First-principles data

Within DFT (r2SCAN), TbRhGe$_2$ (Immm, #71) is found to have a Rh–Ge nearest-neighbor distance of 2.44 Å, a nearest-neighbour spacing d(Ge–Ge) of 2.46 Å, a Tb–Ge nearest-neighbor distance of 2.96 Å and a Tb–Rh nearest-neighbor distance of 3.17 Å.
Ti4BBi2 (I4/mcm) was studied in DFT (r2SCAN), where its 3d-projected local density of states at the Fermi level per eV per titanium atom equals 0.90, its 2p-projected local density of states at the Fermi level per eV per boron atom equals 0.047, its 6s-projected local density of states at the Fermi level per eV per bismuth atom equals 0.009 and its 6p-projected local density of states at the Fermi level per eV per bismuth atom equals 0.19.
Mg$_5$Ag$_5$Ga$_2$ (C2/m, #12) was studied in DFT (r2SCAN), where its 4d-projected local density of states at the Fermi level per eV per silver atom equals 0.030, its 4s-projected local density of states at the Fermi level per eV per gallium atom equals 0.087 and its 4p-projected local density of states at the Fermi level per eV per gallium atom equals 0.36.
Within DFT (r2SCAN), La$_2$Ni$_2$Zn$_{15}$ (R$\bar{3}$m, #166) is found to have a mean Bader basin volume V$_{Bader}$ of La of 22.1 Å^3, a mean Bader basin volume V$_{Bader}$ of Ni of 14.5 Å^3 and a mean Bader basin volume V$_{Bader}$ of Zn of 15.2 Å^3.